| formula | case | method | result |
|---|---|---|---|
| β-Si3N4(0001) with 6.0 NH2 and 6.0 NH per nm² | reaction N-SiMe(NMe2)2* + NH3 → N-SiMe(NH2)(NMe2)* + HNMe2 (co-reactant's ligand exchange; following N-H* + SiMe(NMe2)3 → N-SiMe(NMe2)2* + HNMe2; the grafted Si is bonded to one NH of the surface), 1.50 nm² cell | r2SCAN+rVV10 | TS bond length of the new H-N bond 1.27 angstrom; TS bond length of the new Si-N bond 1.99 angstrom; TS bond length of the scissile N-H bond 1.30 angstrom; TS bond length of the scissile Si-N bond 1.95 angstrom; lower bound on the magnitude of the unstable-mode frequency at the transition state 1177 cm^-1 |
| hydroxylated HfO$_2$(-111) of the monoclinic phase, with 2.3 terminal and 2.3 bridging OH groups and 2.3 H$_2$O per nm² | reaction O-H* + Hf(NMe2)4 → O-Hf(NMe2)3* + HNMe2 (first ligand exchange), cell area 1.31 nm² | r2SCAN+rVV10 | TS bond length of the new H-N bond 1.95 angstrom; TS bond length of the new Hf-O bond 2.35 angstrom; TS bond length of the scissile O-H bond 0.99 angstrom; TS bond length of the scissile Hf-N bond 2.11 angstrom |